Computed values

Task: estimate the PBEsol+DMFT at 600 K with a fixed double counting result for scandium manganese arsenide (ScMnAs) (P-62m, No. 189) (double counting: fixed, kelvin: 600).
Answer: magnetic ions' share of the states at the poorer edge of the gap by DMFT, taken as 0 if there is no gap or a wide band sets it 0.0 %

Task: estimate the PBEsol+DMFT at 600 K with a fixed double counting result for half-Heusler TiFeSb (double counting: fixed, kelvin: 600).
Answer: magnetic ions' share of the states at the poorer edge of the gap by DMFT, taken as 0 if there is no gap or a wide band sets it 0.0 %